Q: What does DD-RSH-CAM give for W incorporated on the Sn sublattice in tetragonal dizinc stannate (Zn2SnO4) (space group P4122, #91) (remark: spin-orbit coupling matters here, and is left out; less sure for a partly filled d or f shell; the host's gap may be too wide)?
A: The (2+/+) CTL above the VBM is 3.58 eV and the (2+/+) CTL below the CBM is 1.20 eV.

Task: estimate the result of a collision-limit estimate on ωB97M-V//PBE0-D3(BJ) for the gas-phase reaction In(SiH3)Cl2 → In(SiH3)Cl + Cl (remark: not checked against measurements).
Answer: common logarithm of an upper bound on the high-pressure-limit rate constant in s⁻¹ at 200 °C -25.5, common logarithm of an upper bound on the high-pressure-limit rate constant in s⁻¹ at 300 °C -18.1 and common logarithm of an upper bound on the high-pressure-limit rate constant in s⁻¹ at 400 °C -12.8

Q: What does RPBE//r²SCAN+rVV10 give for the reaction OH(surface) + HF(g) → F(surface) + H2O(g) on reconstructed hydroxylated tetragonal SrTiO3(001) with SrO termination, μ2-OH bridging two Sr plus lattice OH, after substitution of 3.3 OH/nm² by F (1.21 nm² cell) (remark: not checked against measurements)?
A: The average ΔE of reaction over the coverage range from zero to the present coverage is -0.80 eV and the mean ΔE_rxn from 1.7 nm⁻² up to this coverage is -0.79 eV.

Task: estimate the r²SCAN+rVV10 result for polar orthorhombic (Pca21) HfO2 with Y on 6.25% of the cation sites and compensating vacancies on 1.56% of the O sites ((001) film at +2% biaxial strain, one quasi-random Hf30Y2O63 cell).
Answer: mean polar displacement of the anions from their fluorite sites 0.251 Å

Task: estimate the PBEsol result for Cu migration along the fcc Ir Σ11 (113)[1-10] symmetric tilt GB (remark: the same calculation in r2SCAN missed its lab check).
Answer: ΔE for moving the solute from its most stable bulk Ir site to the segregation site (negative = downhill) -0.23 eV

Q: What does r²SCAN give for an In atom (bonded to 5 O; 3.78 Å from the defect) at interstitial H (charge -1; as H on metal; nearest metals Ga at 1.6 Å, In at 2.0 Å, In at 3.1 Å, In at 3.3 Å and In at 3.4 Å) in amorphous In-Ga-Zn oxide (In:Ga:Zn = 4:1:1) (remark: not checked against measurements; a learned potential made the glass; usually not the lowest form at this charge; includes a lasting rearrangement of the glass; without the cell's charged background, about 0.2 eV higher per unit of positive charge; with the core hole its sign may differ)?
A: The ΔE_B(In 1s, initial state) with respect to the pristine-film In average is 0.05 eV and the ΔE_B(In 1s, initial state) with respect to the same site in the defect-free cell is -0.03 eV.

Q: What does r²SCAN give for cleavage along a (001) plane doped with Si at Mo sites in tetragonal moly disilicide (MoSi2) (space group I4/mmm, #139) (C11b structure, 2.44 Si per nm² or 1 per 4 primitive cells of the plane, neutral cell, cut between atomic planes 1.33 Å apart, with Si outermost on both sides, with Si in the crystal before cleaving)?
A: The q_Bader(Si) is 0.14 e, the shortest Si-Si interatomic distance is 2.611 Å and the out-of-plane expansion at the sheet is -0.01 Å.

Q: What does DD-PBE0 on HSE06 geometries give for an Y–Be defect pair (Y_{Al}–Be_{Al}) in aluminium nitride (AlN) (charge 0, spin 1/2, about C1 symmetry, nucleus: Al with 4 N at 1.85 to 1.92 Å, 1.92 Å from the atom with the most spin)?
A: The aluminum-27 nuclear quadrupole coupling eQV_zz/h is -5.79 MHz and the spin density integrated over the atom's Voronoi cell is -0.002 electrons.

Task: estimate the PBEsol on HSE06 geometries result for Ta on Al's site in α-Al2O3 (space group R-3c) (charge -1, spin 3/2, about C3 symmetry, nucleus: Al with 6 O at 1.81 to 1.98 Å, 3.55 Å from the atom with the most spin, mean of 3 alike).
Answer: aluminum-27 nuclear quadrupole coupling eQV_zz/h -4.20 MHz and spin density integrated over the atom's Voronoi cell 0.006 electrons

Task: estimate the RPBE//r²SCAN+rVV10 result for the etch step (*O)2SiF2 + H2O(g) → (*O)SiF2(OH) + *OH (H2O breaking the Si-O back bond; once the site has reacted with 1 HF) on amorphous SiO2 with 1.4 free OH per nm² (at the Si that starts bonded to F at 1.58, F at 1.58, O at 1.59 and O at 1.61 Å, whose 1.61 Å bond breaks, 1.45 nm² cell) (remark: not checked against measurements; one patch of a glass that a learned potential made; one site of one small amorphous model; the surface is metastable, as it has a lower form).
Answer: pre-reaction adsorption energy (negative = favorable) 0.17 eV and energy of the product state with respect to the non-interacting reactants -0.45 eV

Q: What does HSE06 give for a H–Si defect pair (H_{i}–Si_{Zr}) in monoclinic zirconium(IV) oxide (charge 0, spin 1/2, about C1 symmetry, nucleus: O with 1 Si at 1.63 Å and 2 Zr at 2.13 to 2.24 Å, 1.63 Å from the atom with the most spin) (remark: this charge is never the stable one)?
A: The ¹⁷O Fermi contact term is -45.7 MHz, the ¹⁷O anisotropic HFCC A_aniso (A∥ = A_iso + 2A_aniso) is -8.71 MHz, the ¹⁷O nuclear quadrupole coupling e²Qq/h is -3.12 MHz, the quadrupole asymmetry parameter is 0.60, the spin density integrated over the atom's Voronoi cell is 0.050 electrons and the net s-electron spin within the atom's projector augmented-wave sphere is 0.005 electrons.

Task: estimate the HSE06 (relaxed in HSE06) result for interstitial H in amorphous In-Mg oxide (In:Mg = 5:1) (mean over samples) (remark: a learned potential made the glass; not checked against measurements; the RPA puts such levels lower in energy; some of its traps are shallow in r2SCAN, and may ionise in a larger cell).
Answer: trap depth below E_C of the (+1/-1) level, with the energetically preferred site taken for each charge -0.89 eV

Task: estimate the r²SCAN with a full core hole result for an O atom (neighbours Ga at 1.86 Å (which has 4 O), In at 2.16 Å (5 O), In at 2.46 Å (6 O); 2.06 Å from the defect) at an O vacancy (charge +2; the missing O was bonded to 2 In and 1 Ga; nearest metals Ga at 2.1 Å, In at 2.4 Å, In at 2.4 Å, In at 3.5 Å and Ga at 3.7 Å) in a-InGaZnO (In:Ga:Zn = 3:2:1) (1 eV broadening, energy scale calibrated to ZnO's measured peak) (remark: not checked against measurements; a learned potential made the glass).
Answer: O K-edge XAS cross section at the maximum of the sole peak 1.05 Mb

Task: estimate the RPBE on r²SCAN geometries result for vacancy-mediated Os diffusion in cubic trinickel silicide (Ni3Si) (space group Pm-3m, #221) (on Ni's site, paired with a vacancy of Ni, rich limits set by the pure elements or spontaneous vacancies, ignoring other compounds) (remark: the same calculation in r2SCAN missed its lab check; diffusion in real samples may be far faster).
Answer: activation energy of diffusion with equilibrium vacancies, Ni-rich 2.52 eV and activation energy of diffusion with equilibrium vacancies, Si-rich 1.95 eV

Q: What does r²SCAN give for an O atom (bonded to 4 Zn; 3.16 Å from the defect) at an O vacancy holding one H (charge +1; as H on metal; the missing O was bonded to 2 Ga and 1 Zn; nearest metals Ga at 1.7 Å, Zn at 2.0 Å, Ga at 2.9 Å, Zn at 3.1 Å and Ga at 3.4 Å) in amorphous Ga-Zn oxide (Ga:Zn = 1:5) (remark: not checked against measurements; a learned potential made the glass; without the cell's charged background, about 0.2 eV higher per unit of positive charge; with the core hole its sign may differ)?
A: The ΔE_B(O 1s, initial state) with respect to the pristine-film O average is 0.43 eV and the ΔE_B(O 1s, initial state) with respect to the same site in the defect-free cell is 0.13 eV.

Task: estimate the RPBE//rev-vdW-DF2 result for the dissociation of adsorbed CF4 into adsorbed CF3 and F on Pt(111) (remark: the program warned about an electronic state).
Answer: barrier height from the adsorbed reactant to the transition state 2.87 eV and TS energy vs. gas-phase reactant 2.96 eV